Computed values

At the r2SCAN+SOC level, monoclinic Ta3WAs4 (space group C2) shows an average volume per atom of 17 Å3/atom.